Computed values

Task: estimate the GGA-PBE result for the (100) surface of InAgTe2 [P-421m] (11.0 Å film).
Answer: surface energy 0.11 J/m²

Task: estimate the PET-MAD-S 1.6 (machine-learned potential) result for the Zr2Au (100) surface [I4/mmm, No. 139] (6.6 Å thin film).
Answer: surface energy 1.98 J/m²